crystal & symmetry & case & method & remark & result \\
\hline
α-quartz SiO2 & P3221 & C on O's site next to P on Si's site, net spin 2 μB at charge +1 and 1 μB at charge 0 & HISS & - & mass-weighted displacement ΔQ between the charge states (+1/0) 1.80 amu^½ Å; largest displacement of an atom between the charge states (+1/0) 0.22 Å \\
oxidation of Ga(OH)₂(H₂O)-AsH₂ (cluster representation of GaAs) at its Ga–As bond by the aqueous H₂O₂/H₃O⁺ system & - & 3 additional explicit water molecules, 1 M preassociated etchant, stepwise oxidation & ωB97M-V/SMD//B3LYP-D4 & this method missed its lab check; probably too high, as this functional overestimates saddles with a long O-O bond; includes the metal's uptake of water; the metal may hold too few waters & electronic energy of the second transition state relative to the separated reactants (Ga-O forms, As-O forms, Ga-As breaks, O-O breaks and 2 H transfers) 12.1 kJ/mol \\
clean, dimerized Si₀.₅Ge₀.₅(100) with p(2x2) dimer buckling & - & surface Si atom (bonded to 2 Ge, and to 2 O of the adsorbate; 1.2 Å below the adsorbate-free surface's top heavy atom) beside reacted O2 (split into O (on Si) and O (on Ge and Si)), coverage = 0.82/nm2 & r2SCAN+rVV10 & one random arrangement of the alloy; other products may be lower & shortest bond length Si-Ge 2.40 Å; longest bond length Si-Ge 2.42 Å; shortest bond length Si-O (to the adsorbate) 1.68 Å; longest bond length Si-O (to the adsorbate) 1.73 Å \\
TiSi₂O₆ (amorphous) & - & one CH4 molecule, at one cell's bottleneck, in a ring of 4 Ti, 4 Si and 8 O atoms, centred 1.79 Å from the nearest atom of the undisturbed glass, closest contact H to O 2.20 Å & r2SCAN on r2SCAN+rVV10 geometries & not checked against measurements; a learned potential made the glass; bonds of the glass change & barrier to permeation (highest point of the easiest path through the glass, relative to the free gas) 2.11 eV; barrier to diffusion (highest point of the easiest path through the glass, relative to the lowest site) 2.18 eV \\
near-interfacial H_i defect in an a-La₂O₃/a-SiO₂ stack & - & a-La₂O₃, 2.8 Å from interface 1, neighbours 1 La + 1 O at q = +1, 4 La at q = -1, EF = VBM of a-La₂O₃, μ from the H₂ molecule & DFT-r2SCAN & one site in one model; the H stays a proton, with its electrons on the stack's own atoms; not checked against measurements & formation energy (charge 0) 0.97 eV \\
amorphous In-Ga-O with In:Ga = 3:1 & - & In atom (bonded to 5 O; 3.95 Å from the defect) at an O vacancy (charge +2; the missing O was bonded to 3 In; nearest metals In at 2.2 Å, In at 2.3 Å, In at 2.4 Å, Ga at 3.6 Å and Ga at 3.8 Å) & DFT-r2SCAN & not checked against measurements; a learned potential made the glass; includes a lasting rearrangement of the glass; without the cell's charged background, about 0.2 eV higher per unit of positive charge; with the core hole its sign may differ & initial-state In 1s binding-energy shift (relative to its element's mean in the defect-free film) -0.03 eV; initial-state In 1s binding-energy shift (relative to the same atom without the defect) 0.34 eV \\
O₃ on H-terminated Ge(110), all top-layer Ge dangling bonds capped by H & - & adsorbed as the whole molecule, 0.74 per square nanometre & r2SCAN+rVV10 & not checked against measurements; the gap nearly closes, so it's sensitive to the cell and method; at best metastable, as a reacted form is lower in r2SCAN+rVV10 & adsorption energy (negative if bound) -0.39 eV \\
amorphous In-Ga-Zn oxide (In:Ga:Zn = 1:4:1) & - & In atom (neighbours O at 2.04, 2.10, 2.11, 2.12 and 2.22 Å; nearest metal Ga at 3.09 Å), defect-free, quenched sample 3 & DFT-r2SCAN & not checked against measurements; a learned potential made the glass & initial-state In 1s binding-energy shift (relative to its element's mean in the defect-free film) -0.01 eV \\
GeS₂ (amorphous) & - & one NH3 molecule, at one cell's bottleneck, in a ring of 9 Ge and 9 S atoms, centred 2.21 Å from the nearest atom of the undisturbed glass, closest contact N to Ge 2.17 Å & r2SCAN+rVV10 & not checked against measurements; a learned potential made the glass; a lower path may be missing; the top is approximate, as no saddle converged & barrier to permeation (highest point of the easiest path through the glass, relative to the free gas) -0.18 eV; barrier to diffusion (highest point of the easiest path through the glass, relative to the lowest site) 1.08 eV; zero-point correction to the barrier to permeation 0.12 eV \\
amorphous Ga-Zn-O with Ga:Zn = 1:2 & - & Zn atom (with a share of the trapped electrons; neighbours O at 1.94 and 1.97 Å; nearest metal Zn at 2.37 Å; 2.89 Å from the defect) at interstitial H (charge -1; as a hydroxyl; nearest metals Ga at 2.4 Å, Zn at 2.4 Å, Zn at 2.5 Å, Zn at 2.6 Å and Zn at 2.7 Å) & HSE06 on r2SCAN geometries & such values missed their lab check; a learned potential made the glass; metals trap two of the electrons, and in HSE06 such forms are almost never as stable as charge +1 & quadrupole coupling C_Q of ⁶⁷Zn 44.5 MHz; field-gradient asymmetry η 0.50 \\
amorphous ZrO2 between TiN(001) electrodes with 5.2 more O per nm² & - & Zr atom (bonded to 5 O at 2.06 to 2.33 Å and 2 N at 2.09 to 2.73 Å; bonded to the added N; 2.7 Å into the amorphous ZrO2 from the electrode's outer plane) at N on O's site (2.0 Å into the amorphous ZrO2 from the electrode's outer plane) in a stack & r2SCAN ΔSCF & atoms' shifts narrowly missed their lab check; one small model of the interface; the shift's zero is unsure by a few tenths of an eV & core-level Zr 3d binding-energy shift (relative to the mean line 3 to 5.5 Å from the metal in the amorphous ZrO2 without the defect) -0.27 eV \\
reaction Ru(CH2CHCH2)2(cod)* → Ru(CH2CHCH2)(cod)* + CH2CHCH2* on Ru(0001) precovered with 7.5 O per nm² & - & 1.59 nm² cell, cod: 1,5-cyclooctadiene & harmonic transition-state theory on RPBE//rev-vdW-DF2 & any barrier to entering the layer is left out; the saddle is mainly another motion than the bond's breaking; may be too fast, as any rise to the separated fragments isn't counted & log10 of the reaction probability per collision from the gas (300 °C, if the layer doesn't block it) -15.6 \\
sublimation 1/2 Ti2(C8H13O3)2(OiPr)6(s) → TiC17H34O6(g) (C8H13O3 has SMILES CC([O-])=CC(=O)OC(C)(C)C) & - & molecular solid in P-1, primitive cell of 2 formula units, assumed to pack like the corresponding zirconium compound & r2SCAN+rVV10//rev-vdW-DF2 & the same calculation in rev-vdW-DF2 missed its lab check on differences between like compounds & static sublimation energy (no vibrations) 147.7 kJ/mol; sublimation enthalpy at 298 K (estimated as the static energy minus 2RT) 142.7 kJ/mol \\
orthorhombic MgZnO₂ & Pmc2₁ & Sc substituting for Zn (ScZn), ordered alloy, under the most favorable growth conditions for the defect, Δμ_Sc = -4.73 eV and Δμ_Zn = 0 eV relative to the elemental phases & r2SCAN with HSE06 band edges + a hydrogenic model with r2SCAN's band mass & the host itself is unstable; the chemical potentials are unsure; not checked against measurements & formation energy with Fermi level at valence band top (charge 0) 1.41 eV \\
InGaZnO4 & P2/m & N on O's site next to Sn on In's site, with its cations ordered, on the In site with 6 O neighbours at a mean 2.19 Å and the O site with 1 Ga + 3 In neighbours at a mean 2.15 Å, net spin 1 μB at charge +3 and 2 μB at charge +2, in a metastable form at charge +2 & DFT-r2SCAN & it has rearranged away from the named sites; one charge is never the lowest (negative U); the pair isn't bound at some charges & mass-weighted displacement ΔQ between the charge states (+3/+2) 7.31 amu^½ Å; largest displacement of an atom between the charge states (+3/+2) 0.62 Å \\
hexagonal Ti₅Si₃ & P6₃/mcm & diffusion of interstitial Nb & optB86b-vdW on r2SCAN geometries & not checked against measurements & migration barrier (along [001]) 0.78 eV; migration barrier (in all three dimensions) 3.26 eV; solution energy at the highest saddle (against bulk Nb) 3.46 eV; energy of the true interstitial above the lowest form, where it takes a host atom's site 0.20 eV; migration barrier as a true interstitial, never resting on a host atom's site 0.58 eV \\
cubic Ag & Fm-3m & Cu diffusing by the vacancy mechanism, substituting for Ag, as a complex with a vacant Ag site & PBEsol on r2SCAN geometries & not checked against measurements & migration barrier (in all three dimensions) 0.71 eV; top of the highest hop in which the guest moves (above the lowest guest-vacancy pair) 0.71 eV; solute-vacancy binding energy (positive if they attract) 0.01 eV \\
gaseous Ag(MeCp)⁺ & - & cation of: (methylcyclopentadienyl)silver & ωB97M-V//ωB97X-D3(BJ) & - & ground-state spin multiplicity 2 \\
monoclinic HfO₂ & - & Cu-Lu pair (Cuᵢ–Lu(Hf)), most favourable atomic arrangement for each defect charge & DFT-r2SCAN & not checked against measurements & transition level above valence band (+1/0) 1.96 eV; pressure coefficient of the transition level's height above the valence band (+1/0) -4 meV/GPa; pressure coefficient of the transition level's depth below the conduction band (+1/0) 9 meV/GPa \\
the product complex of the gas-phase abstraction Rh(Me-amd)(CO)2 + O → Rh(CH3NC(CH2)NCH3)(CO)2 + OH & - & triplet; Me-amd: N,N'-dimethylacetamidinate & ωB97X-D3(BJ) & - & C-H distance (bond that the reaction breaks) 4.56 Å; C-H Mayer bond order (bond that the reaction breaks) 0.00; O-H distance (bond that the reaction forms) 0.96 Å; O-H Mayer bond order (bond that the reaction forms) 0.97 \\
α-Al₂O₃ & - & N-Mg pair (NO–MgAl), charge +1, spin 1/2, about C1 symmetry, nucleus: Al with 6 O at 1.83 to 1.98 Å, 2.84 Å from the atom with the most spin & DD-PBE0 on HSE06 geometries & the isotropic part lacks core polarization & isotropic ²⁷Al hyperfine coupling a 18.3 MHz; axial ²⁷Al hyperfine coupling b (A∥ = a + 2b) 2.38 MHz \\
Ni(iPr-dad)2 adsorbed on Al-terminated NiAl(100) & - & iPr-dad: 1,4-diisopropyl-1,4-diazabutadiene & optB88-vdW//rev-vdW-DF2 & the same calculation in rev-vdW-DF2 missed its lab check & adsorption energy (negative if bound) -2.91 eV; formation energy (against Ni(s), CH4(g), NH3(g) and H2(g)) 12.50 eV \\
tetragonal Ti₂N & P4₂/mnm & Cl bound to the Ti vacancy, chlorine with 5 Ti and 4 N in its coordination shell & DFT-r2SCAN & - & Bader charge of Cl -0.89 e; Bader volume of Cl 17.3 Å³ \\
cubic C & Fd-3m & H-Sn pair (Hᵢ–Sn(C)), spin magnetic moments of 0 and 1 μB in charge states +1 and 0, respectively & HISS & the pair isn't bound at some charges; such values missed their lab check & vertical emission energy if radiative (electron capture at charge +1) 2.03 eV; vertical photoionization energy (electron release from charge 0) 4.71 eV; vertical emission energy if radiative (hole capture at charge 0) 1.31 eV; vertical photoionization energy (hole release from charge +1) 3.99 eV \\